MS2 predicts that CsGaTeS (Cc) (remark: doubtful: it includes the strain energy of another functional's geometry) has an excess enthalpy over a mechanical mixture of C2/c CsGaS2 and C2/c CsGaTe2 of 15.11 meV/atom.